defect-pyrochlore RbNbO3, stress-free by LDA (remark: not checked against measurements; the perovskite cell is probably only metastable; the defect-pyrochlore cell's phonons weren't tested) => energy relative to the perovskite phase 124.1 meV per formula unit